Computed values

| compound | symmetry | theory | result |
|---|---|---|---|
| TaV4W | F-43m, cubic | r²SCAN | smallest vanadium–vanadium separation d_min 2.48 Å; nearest-neighbour Ta–V distance 2.91 Å; nearest-neighbour V–W distance 2.91 Å |
| CsNaGeF6 | Pbcm, orthorhombic | r²SCAN | nearest-neighbour Ge–F distance 1.80 Å; nearest-neighbour Na–F distance 2.21 Å; nearest-neighbour Cs–F distance 2.99 Å |
| ThCu5Sn | Pnma | r²SCAN | smallest copper–copper separation d_min 2.51 Å; nearest-neighbour Cu–Sn distance 2.68 Å; nearest-neighbour Th–Cu distance 2.85 Å |
| Eu2Rh5B4 | Fmmm, orthorhombic | r²SCAN | nearest-neighbour Rh–B distance 2.12 Å; nearest-neighbour Eu–B distance 3.02 Å |
| Ca4SbNTe | Cmcm | r2SCAN+rVV10 | nearest-neighbour Ca–N distance 2.38 Å; nearest-neighbour Ca–Sb distance 3.18 Å; nearest-neighbour Ca–Te distance 3.22 Å |
| Li3MnV(P2O7)2 | P1 | r2SCAN+U | nearest-neighbour P–O distance 1.50 Å; nearest-neighbour Li–O distance 1.91 Å; nearest-neighbour V–O distance 1.97 Å; nearest-neighbour Mn–O distance 2.06 Å |
| La2Pd4AlGe3 | P-4m2 | r²SCAN | nearest-neighbour Pd–Ge distance 2.51 Å; nearest-neighbour Pd–Al distance 2.54 Å; nearest-neighbour La–Ge distance 3.31 Å |
| Y5Sn2Sb2 | Cmce, orthorhombic | r2SCAN+rVV10 | nearest-neighbour Y–Sn distance 3.09 Å; nearest-neighbour Y–Sb distance 3.11 Å |
| Sc2Mg3Zn3 | Pm | r²SCAN | nearest-neighbour Mg–Zn distance 2.73 Å; nearest-neighbour Sc–Zn distance 2.86 Å; smallest magnesium–magnesium separation d_min 2.89 Å |
| C16H10Cl4O6Zn | P-1 | r2SCAN+rVV10 | nearest-neighbour H–C distance 1.08 Å; nearest-neighbour C–O distance 1.26 Å; smallest carbon–carbon separation d_min 1.38 Å; nearest-neighbour C–Cl distance 1.72 Å; nearest-neighbour Zn–O distance 1.93 Å |
| CaY2S3 | P-3m1, trigonal | r²SCAN | nearest-neighbour Y–S distance 2.72 Å; nearest-neighbour Ca–S distance 2.81 Å |
| C16H6S6 | P2_1/c, monoclinic | r2SCAN+rVV10 | nearest-neighbour C–H distance 1.08 Å; smallest carbon–carbon separation d_min 1.37 Å; nearest-neighbour C–S distance 1.72 Å |
| La4Pa3ZrN8 | R-3m, rhombohedral | r²SCAN | nearest-neighbour Zr–N distance 2.33 Å; nearest-neighbour Pa–N distance 2.36 Å; nearest-neighbour La–N distance 2.71 Å |
| La2Ni3RhGe4 | P-4m2, tetragonal | r²SCAN | nearest-neighbour Ni–Ge distance 2.42 Å; nearest-neighbour Rh–Ge distance 2.47 Å; nearest-neighbour La–Ge distance 3.20 Å |
| BaSrIn2Sn2 | P6_3/mmc, hexagonal | r²SCAN | nearest-neighbour In–Sn distance 2.92 Å; nearest-neighbour Ba–In distance 3.46 Å; nearest-neighbour Sr–Sn distance 3.48 Å |
| PrTa3O9 | P2_1/m, monoclinic | r²SCAN | nearest-neighbour Ta–O distance 1.84 Å; nearest-neighbour Pr–O distance 2.46 Å |
| Ca2UHfN4 | P2/m, monoclinic | r²SCAN | nearest-neighbour Hf–N distance 2.23 Å; nearest-neighbour U–N distance 2.29 Å; nearest-neighbour Ca–N distance 2.51 Å |
| Y4Pd15Sn | P4/mmm, tetragonal | r²SCAN | smallest palladium–palladium separation d_min 2.80 Å; nearest-neighbour Pd–Sn distance 2.80 Å; nearest-neighbour Y–Pd distance 2.88 Å |
| LaAu2Zn | Pnma, orthorhombic | r²SCAN | nearest-neighbour Au–Zn distance 2.65 Å; nearest-neighbour La–Zn distance 3.14 Å |
| Ag5Al | C2/m, monoclinic | r²SCAN | smallest silver–silver separation d_min 2.80 Å; nearest-neighbour Ag–Al distance 2.86 Å |
| Mg2Zn3Ga | Fmmm, orthorhombic | r²SCAN | smallest zinc–zinc separation d_min 2.48 Å; nearest-neighbour Zn–Ga distance 2.51 Å; nearest-neighbour Mg–Zn distance 2.93 Å; nearest-neighbour Mg–Ga distance 2.95 Å |
| Ni3Zn2Sb | P-3m1, trigonal | r²SCAN | nearest-neighbour Ni–Zn distance 2.46 Å; nearest-neighbour Ni–Sb distance 2.55 Å |
| ErPtSn | P-62m, hexagonal | r²SCAN | nearest-neighbour Pt–Sn distance 2.77 Å; nearest-neighbour Er–Pt distance 3.01 Å |
| Y3Ni2RhIn3 | P-62m | r²SCAN | nearest-neighbour Rh–In distance 2.74 Å; nearest-neighbour Ni–In distance 2.78 Å; nearest-neighbour Y–Ni distance 2.97 Å |